Computed values

Calculations on the recoil ejection of GeCl from the surface of clean Ge(100)-p(2×2) buckled-dimer surface after addition of 0.8 HCl per nm² (6.716 eV of recoil energy imparted along the outward normal to the entire GeCl moiety, attached via 3 Ge–Ge bonds with its Ge lying 2.04 Å beneath the topmost atom, 1.28 nm² simulation cell, 0 K, single run) with r2SCAN molecular dynamics yield a backward pull on the GeCl unit 165.79 fs into the trajectory of 0.66 eV/Å, a backward pull on the GeCl unit 209.79 fs into the trajectory of 0.43 eV/Å and a backward pull on the GeCl unit 260.39 fs into the trajectory of 0.20 eV/Å.